{"compound": "additional He atom in a-W2N", "system": "in one cell, at the highest saddle of the easiest endless path, with nearby atoms W 1.85, W 2.04, N 2.27 Å away", "method": "r²SCAN", "remark": "a learned potential made the glass; no mode is imaginary here, as the unstable one also moves the host", "He vibrational frequency (frozen host, lowest of three modes) [1/cm]": 291, "He local vibrational mode (LVM) frequency (middle of three, fixed host) [1/cm]": 397, "He vibrational frequency (frozen host, highest of three modes) [1/cm]": 821}
{"compound": "an extra He atom in amorphous Ti42Si8N50", "system": "in one cell, at the highest saddle of the easiest endless path, with nearby atoms Ti 1.96, N 2.17, N 2.25 Å away", "method": "r²SCAN", "remark": "a learned potential made the glass; no mode is imaginary here, as the unstable one also moves the host", "He vibrational frequency (frozen host, lowest of three modes) [1/cm]": 490, "He local vibrational mode (LVM) frequency (middle of three, fixed host) [1/cm]": 552, "He vibrational frequency (frozen host, highest of three modes) [1/cm]": 621}